DFT results

| Compound | Symmetry | Theory | Remark | Formation energy from the elements [eV/atom] |
|---|---|---|---|---|
| K2PbSiO4 | Pmmm | DFT-r2SCAN | doubtful: it includes the strain energy of another functional's geometry | -1.4 |
| In3Ga3WO12 | R3 | DFT-PBE | - | -1.7 |
| Sr3ZrSn2O9 | Cmmm | DFT-PBEsol | - | -2.7 |
| Pb2LaTaO6 | Pmm2 | DFT-PBEsol | - | -2.3 |